At the LDA level, a neutral Fe vacancy (next to 4 B, 3 Co and 8 Fe) in Fe3CoB2 (Fmm2, orthorhombic) (24-atom supercell at +1.6% (010) epitaxial strain, {110} in tetragonal indexing) shows a density of states within about 0.4 eV of the Fermi level of 0.981 states/eV per atom, a spin polarisation near the Fermi level of -8.64 %, a net spin moment of the cell of 17.12 μB and a largest spin moment on one atom of 1.628 μB. According to PBE, the neutral Cu interstitial in In5Al2P7 (R3m, rhombohedral) (42-atom cell, μi = μi(pure element)) (remark: doubtful: it includes the strain energy of another functional's geometry) has a formation energy of 1.88 eV.